First-principles data

Calculations on a Cl atom (bonded to Zr of the surface; accepting an H bond from O) of reacted HfCp2Cl2 (split into C10H10ClHf (on O) and Cl (on Zr)) on OH-terminated m-ZrO2(-111) (4.5 bridging OH nm⁻²) (adsorbate coverage of 0.75 per nm²) with HSE06 ΔSCF on r²SCAN+rVV10 geometries (remark: not checked against measurements; other products may be lower) yield a core-level Cl 2p3/2 binding-energy shift (relative to Cl bonded to Hf in gaseous HfCp2Cl2) of -1.59 eV.

With r²SCAN ΔSCF on r²SCAN+rVV10 geometries, we obtain for a Cl atom (bonded to Ta; Cl-Ta 2.23 Å) of intact adsorbed TaCl5 on dimerized Si(100) (2×1) with a monolayer of F, one on each dimer atom (adsorbate coverage of 0.85 per nm²) (remark: not checked against measurements; less sure, as electrons probably drifted into a level that the hole pulls down) a Cl 2p3/2 CLS relative to gas-phase TaCl5 (Cl bonded to Ta, averaged over 5 atoms) of -0.26 eV and a ΔBE_final(Cl 2p3/2) vs. Cl bonded to Ta in gas-phase TaCl5, averaged over 5 atoms of this kind of -1.29 eV.

With HSE06 ΔSCF on r²SCAN+rVV10 geometries, we obtain for a Cl atom (in Cl3Zr; bonded to Zr, and to Ge of the surface) of the adsorbed product of the step ZrCl4 → ZrCl3* + Cl* on clean Ge(100)-p(2×2) surface with asymmetric dimers (adsorbate coverage of 0.78 per nm²) (remark: not checked against measurements; the product may have lower forms) a Cl 2p3/2 binding energy shift relative to Cl bonded to Zr in gas-phase ZrCl4 of -2.64 eV.

With r²SCAN ΔSCF on r²SCAN+rVV10 geometries, we obtain for a Cl atom (bonded to 3 Au of the surface) of the adsorbed product of the step MoCl5 → MoCl4* + Cl* on bare Au(111) (coverage 0.86 per nm²) (remark: not checked against measurements; the real surface's full reconstruction is left out; the product may have lower forms) a BE(Cl 2p3/2) + Φ(adsorbate-free surface) − BE(Cl 2p3/2, Cl bonded to H in HCl gas) of -4.84 eV, a Cl 2p3/2 BE shift, initial-state part (adsorbate-free surface WF added, reference: Cl bonded to H in gas-phase HCl) of -0.09 eV and an electronic relaxation part of the work-function-corrected chlorine 2p3/2 XPS shift vs. Cl attached to H in HCl vapour (Φ of the adsorbate-free surface added) of -4.75 eV.

Calculations on a Cl atom (bonded to 3 Y of the surface) of reacted HfCl4 (split into Cl3Hf (on O and Y) and Cl (on Y)) on hydroxylated cubic bixbyite Y2O3(111) (3.1 bridging OH/nm²) (adsorbate coverage of 0.52 per nm²) with PBEsol ΔSCF on r²SCAN+rVV10 geometries (remark: not checked against measurements; other products may be lower) yield a Cl 2p3/2 binding energy shift relative to Cl bonded to Hf in gas-phase HfCl4 of -4.04 eV.

With HSE06 ΔSCF on r²SCAN+rVV10 geometries, we obtain for a Cl atom (bonded to Hf; Cl-Hf 2.33 Å) of intact adsorbed HfCl4 on fluorinated w-ZnO(10-10), 11.9 F nm⁻² (adsorbate coverage of 0.75 per nm²) (remark: not checked against measurements; the surface is metastable, as it has a lower form; at best metastable, as a reacted form is lower; a bond of the surface opens) a Cl 2p3/2 binding energy shift relative to Cl bonded to Hf in gas-phase HfCl4 of -1.05 eV.

With PBEsol ΔSCF on r²SCAN+rVV10 geometries, we obtain for a Cl atom (bonded to Ga of the surface) of reacted SiHCl3 (split into Cl2HSi (on Ga and N) and Cl (on Ga)) on pristine GaN(10-10) (adsorbate coverage of 1.01 per nm²) (remark: not checked against measurements; other products may be lower) a Cl 2p3/2 binding energy shift relative to Cl bonded to Si in gas-phase SiHCl3 of -3.02 eV.

Calculations on a Cl atom (bonded to In) of intact adsorbed InCl3 on uncovered (111) face of iridium (adsorbate coverage of 0.98 per nm²) with r²SCAN ΔSCF on r²SCAN+rVV10 geometries (remark: not checked against measurements; at best metastable, as a reacted form is lower; a charge-transfer final state, so the main line may lie higher) yield a BE(Cl 2p3/2) + Φ(adsorbate-free surface) − BE(Cl 2p3/2, Cl bonded to In in InCl3 gas) of -2.59 eV and an electronic relaxation part of the work-function-corrected chlorine 2p3/2 XPS shift vs. Cl attached to In in InCl3 vapour (Φ of the adsorbate-free surface added) of -1.90 eV.

Calculations on a Cl atom (in BCl2; bonded to B; one of 2 alike) of reacted BCl3 (split into BCl2 (on O) and Cl (on In)) on bare bixbyite In2O3(111) (coverage 0.56 per nm²) with PBEsol ΔSCF on r²SCAN+rVV10 geometries (remark: not checked against measurements; other products may be lower) yield a Cl 2p3/2 binding energy shift relative to Cl bonded to B in gas-phase BCl3 of -1.94 eV.

With r²SCAN ΔSCF on r²SCAN+rVV10 geometries, we obtain for a Cl atom (bonded to Mo, and to Hf of the surface; accepting an H bond from O) of intact adsorbed MoO2Cl2 on OH-terminated m-HfO2(001) (7.6 bridging OH nm⁻²) (adsorbate coverage of 0.95 per nm²) (remark: not checked against measurements) a Cl 2p3/2 binding energy shift relative to Cl bonded to Mo in gas-phase MoO2Cl2 of -3.03 eV, a Cl 2p3/2 binding-energy shift excluding final-state relaxation, relative to Cl bound to Mo in gaseous MoO2Cl2 of -1.70 eV and a final-state relaxation contribution to the Cl 2p3/2 chemical shift from chlorine bonded to molybdenum in the free MoO2Cl2 molecule of -1.33 eV.

Calculations on a Cl atom (bonded to Mo, and to Al of the surface; one of 4 alike) of intact adsorbed MoCl5 on uncovered (111) face of aluminum (adsorbate coverage of 0.91 per nm²) with r²SCAN ΔSCF on r²SCAN+rVV10 geometries (remark: not checked against measurements; may be in another magnetic state) yield a BE(Cl 2p3/2) + Φ(adsorbate-free surface) − BE(Cl 2p3/2, Cl bonded to H in HCl gas) of -5.77 eV, a Cl 2p3/2 BE shift, initial-state part (adsorbate-free surface WF added, reference: Cl bonded to H in gas-phase HCl) of -0.55 eV and an electronic relaxation part of the work-function-corrected chlorine 2p3/2 XPS shift vs. Cl attached to H in HCl vapour (Φ of the adsorbate-free surface added) of -5.22 eV.

With PBEsol ΔSCF on r²SCAN+rVV10 geometries, we obtain for a Cl atom (bonded to 3 Ti of the surface) of reacted SiMe3Cl (split into C3H7Si (on Ti), 2 × H (on Ti) and Cl (on Ti)) on uncovered (0001) face of titanium (adsorbate coverage of 0.84 per nm²) (remark: not checked against measurements; other products may be lower) a core-level Cl 2p3/2 binding-energy shift (relative to Cl bonded to Si in gaseous SiMe3Cl, after adding the adsorbate-free surface's work function) of -1.23 eV.

With r²SCAN ΔSCF on r²SCAN+rVV10 geometries, we obtain for a Cl atom (bonded to C of the surface) of reacted AlCl3 (split into AlCl2 (on O) and CH3Cl (with CH3 from the slab, with no bond to the surface)) on (101) facet of SiO2 in the α-cristobalite phase capped with 4.9 OCH3 per nm² (adsorbate coverage of 0.61 per nm²) (remark: not checked against measurements; other products may be lower) a Cl 2p3/2 binding energy shift relative to Cl bonded to Al in gas-phase AlCl3 of -2.08 eV, a Cl 2p3/2 binding-energy shift excluding final-state relaxation, relative to Cl bound to Al in gaseous AlCl3 of -1.41 eV and a final-state relaxation contribution to the Cl 2p3/2 chemical shift from chlorine bonded to aluminum in the free AlCl3 molecule of -0.67 eV.

With PBEsol ΔSCF on r²SCAN+rVV10 geometries, we obtain for a Cl atom (in Cl3Si; bonded to Si; Cl-Si 2.02 Å) of the adsorbed product of the step Si2Cl6 → SiCl3* + SiCl3* (SiCl3 = trichlorosilyl) on Ru(0001), with a quarter layer of O in hcp hollows (2×2) (coverage 0.99 per nm²) (remark: not checked against measurements; the product may have lower forms) a BE(Cl 2p3/2) + Φ(adsorbate-free surface) − BE(Cl 2p3/2, Cl bonded to Si in Si2Cl6 gas) of -1.03 eV.

Calculations on a Cl atom (bonded to B, and to 2 Cu of the surface) of intact adsorbed BCl3 on uncovered (100) face of copper (adsorbate coverage of 0.99 per nm²) with r²SCAN ΔSCF on r²SCAN+rVV10 geometries (remark: not checked against measurements) yield a BE(Cl 2p3/2) + Φ(adsorbate-free surface) − BE(Cl 2p3/2, Cl bonded to B in BCl3 gas) of -2.80 eV, a Cl 2p3/2 BE shift, initial-state part (adsorbate-free surface WF added, reference: Cl bonded to B in gas-phase BCl3) of 0.34 eV and an electronic relaxation part of the work-function-corrected chlorine 2p3/2 XPS shift vs. Cl attached to B in BCl3 vapour (Φ of the adsorbate-free surface added) of -3.14 eV.

Calculations on a Cl atom (in C2H6ClSi; bonded to Si, and to Ti of the surface) of reacted SiMe2Cl2 (split into C2H6ClSi (on Si and Ti) and Cl (on Ti)) on clean C54-TiSi2(001) slab (adsorbate coverage of 0.64 per nm²) with r²SCAN ΔSCF on r²SCAN+rVV10 geometries (remark: not checked against measurements; the thin slab distorts; the surface is metastable, as it has a lower form; other products may be lower) yield a core-level Cl 2p3/2 binding-energy shift (relative to Cl bonded to Si in gaseous SiMe2Cl2, after adding the adsorbate-free surface's work function) of -1.98 eV, an initial-state part of the Cl 2p3/2 shift (relative to Cl bonded to Si in gaseous SiMe2Cl2, after adding the adsorbate-free surface's work function) of 0.59 eV and a final-state (screening) part of the Cl 2p3/2 shift (relative to Cl bonded to Si in gaseous SiMe2Cl2, after adding the adsorbate-free surface's work function) of -2.57 eV.